First-principles data

Formula; System; Method; Remark; q_Bader(O) with the core hole (hole charge included) [e]
La₂O₃(0001) (hexagonal, hydroxylated, 10.0 OH/nm²); "surface O atom (bonded to H and 2 La, and to Hf of the adsorbate; donating an H bond to O; 0.1 Å above the adsorbate-free surface's top heavy atom; one of 2 alike) beside the adsorbed product of the step O-H* + HfCl4 → O-HfCl3* + HCl, surface coverage 0.83 nm⁻²"; r2SCAN on r2SCAN+rVV10 geometries; "one of several forms of this termination; the surface is metastable, as it has a lower form; the product may have lower forms; a little less sure, as it converged slowly"; -0.84